- Cl4 Cs1 K2 Rb1 (#10), neutral Cs-site vacancy (V$_\text{Cs}$), supercell size: 32 atoms: DFT-r2SCAN calculated widest gap in the density of states around E$_{F}$ 5.620 eV, calculated E$_{gap}$ (HOMO-LUMO) 0.000 eV
- Au1 Cu1 Zr1 (#187), Pd substitutional on Au (Pd$_\text{Au}$), dopant: Pd, 16.7%: HSE03 DOS near E$_{F}$ (about ±0.4 eV) 0.609 states/eV per atom
- Al8 Ru1 (101) (#139), 14.2 Å thick: DFT-HSE06 WF 4.24 eV
- RhNi (I41/amd), (100) surface, 3.6 Å film: HSEsol (remark: doubtful) WF 4.64 eV
- SrCaBi6 (P4/mmm), Cd substituting for Bi (next to 8 Bi and 4 Sr), 1 in 24: HISS (remark: doubtful) DOS near E$_{F}$ (about ±0.4 eV) 0.441 states/eV per atom
- ThPo2Br2 (C2/m), Se substituting for Br, 1 in 12: DFT-PBEsol substitutional energy 1.13 eV
- ordered In$_{0.5}$Ga$_{0.5}$Bi, (110) film, ca. 13 Å thick, in the ordered crystal's own setting, outermost Bi sites occupied by As: DFT-PBEsol WF 4.23 eV
- Ni2 Ta1 Te3, Co substitutional on Ni (Co$_\text{Ni}$) (9-fold site) in a sheet, 1-in-12 replacement: DFT-PBEsol DOS near E$_{F}$ (about ±0.4 eV) 0.639 states/eV per atom
- Al6 Cu1 La2 Si4 (10-11) (#166), 10.8 Å thick: DFT-r2SCAN surface energy σ 1.19 J m-2
- B1 Ga1 In1 P3 (#8): DFT (LDA) (remark: doubtful: it includes the strain energy of another functional's geometry) formation energy -0.19 eV atom⁻¹
- Pb4 Sn1 Te5 (100) (#139), 9.1 Å thick: DFT-r2SCAN CBM depth below vacuum 3.77 eV
- B4 Nb3 (#12), In substitutional on Nb (In$_\text{Nb}$) (7-fold site), 1-in-15 replacement: r2SCAN+SOC DOS near E$_{F}$ (about ±0.4 eV) 0.262 states/eV per atom